formula  system  functional  remark  result
GaAs(100)-(2×2), ending in As dimers with one H each  surface As atom (bonded to 2 Ga and As; 0.2 Å below the adsorbate-free surface's top heavy atom) beside reacted SiMe3(NMe2) (turned into C5H16NSi (with H from the slab, with no bond to the surface)), adsorbed at a surface density of 0.78 × 10¹⁴ per cm²  HSE06 ΔSCF on r2SCAN+rVV10 geometries  its lab check passed, but had no case like this; its calibration, in a metal, may not carry over; other products may be lower  binding energy Eb of the arsenic 3d5/2 level with respect to the vacuum level of the surface without adsorbates (calibrated to one measured line) 45.32 eV
uncovered (111) face of palladium  As atom (bonded to 3 Pd of the surface) of reacted AsH3 (split into As (on Pd) and 3 × H (on Pd)), adsorbed at a surface density of 0.95 × 10¹⁴ per cm²  PBEsol ΔSCF on r2SCAN+rVV10 geometries  its lab check passed, but had no case like this; its calibration, in a metal, may not carry over; other products may be lower  As 3d5/2 binding energy (referenced to the Fermi level, calibrated to one measured line) 40.91 eV